DFT results

vdW-DF3-opt1 gives Li2CdSnBr6 (No. 146) a calculated band gap of 2.4 eV.